ZrNiGeAs (space group P4/nmm) was studied in DFT-r2SCAN, where its log moment slope with log volume equals -0.47 and its hydrostatic bulk modulus equals 139 GPa.
Tl2Rh2PuO6 (space group C2/m) was studied in DFT-r2SCAN, where its sizes of spin moments (with spin-orbit coupling, Pu) equals 3.41 μB.